| Crystal | Space group | Theory | Remark | Result |
|---|---|---|---|---|
| Ca2MgMoN4 | Pmn21 | HSE06 | - | calculated least direct gap 3.61 eV; calculated band gap with spin-orbit coupling 3.59 eV |
| Al₃PdTi₂ | P6₃/mmc | r²SCAN | - | mean Bader basin volume (Ti) 12.8 Å³; mean Bader basin volume (Pd) 28.9 Å³; mean Bader basin volume (Al) 13.3 Å³ |
| Rb2PuO3 | C2/m | r²SCAN | - | hole mass (along b) 5.9 m_e; hole mass (at 2° from a) 8.3 m_e |
| Ti4AlC2Se | P-6m2 | r²SCAN | - | unscreened plasma energy of free electrons 2.84 eV; least unscreened plasma energy over polarisations 1.91 eV; lowest plasmon 20.08 eV; sunlight absorbed by an opaque piece 48 %; daylight through a 10 nm film 29 %; width of hyperbolic range 0.00 eV |
| KAl(CO₃)(OH)₂ | Cmcm | r²SCAN | - | electron effective mass 0.63 electron masses |
| HfDy₃Tl₃S₈ | R-3m | HSE06 | 4f levels left out | calculated least direct gap 1.75 eV; calculated band gap with spin-orbit coupling 1.71 eV; calculated least direct gap with spin-orbit coupling 1.71 eV |
| GaPd₂Mg₃Y₃ | P-62m | r²SCAN | - | electrons per atom (filled shells, Y 4d) 2.1; band centre from the Fermi level (filled shells, Y 4d) -1.87 eV; electrons per atom (filled shells, Pd 4d) 9.4; band centre from the Fermi level (filled shells, Pd 4d) -3.30 eV; electrons per atom (filled shells, Ga 4s) 1.5; band centre from the Fermi level (filled shells, Ga 4s) -6.57 eV |
| SnIr₄Sr₂Sb₃ | P-4m2 | r²SCAN | - | nearest neighbours (Ir–Sb) 2.60 Å; nearest neighbours (Ir–Sn) 2.65 Å; nearest neighbours (Sr–Sb) 3.42 Å |
| C18H18N4O6 | P1 | r2SCAN with spin–orbit coupling | - | valence spin splitting 0.00 meV; conduction spin splitting 0.00 meV |
| BaSr(CN2)Cl2 | Cm | HSE06 | - | calculated least direct gap 5.56 eV; calculated band gap with spin-orbit coupling 5.25 eV |
| LaRhIrSnP | P4/nmm | r²SCAN | - | states at the Fermi level per eV per atom of its element (P 3p) 0.21 |
| Ir₈Nb | I4/mmm | r²SCAN | - | interband ε2 (3 eV) 27; interband ε2 (5 eV) 8.2 |